MgSc2SnO6 (R3) was studied in DFT-r2SCAN (remark: signs depend on the cell's orientation), where its piezoelectric stress coefficient e11 equals -0.02 C/m², its piezoelectric stress coefficient e14 equals 0.10 C/m², its piezoelectric stress coefficient e15 equals 0.13 C/m², its piezoelectric stress coefficient e22 equals 0.11 C/m², its piezoelectric stress coefficient e31 equals -0.32 C/m² and its piezoelectric stress coefficient e33 equals -0.35 C/m².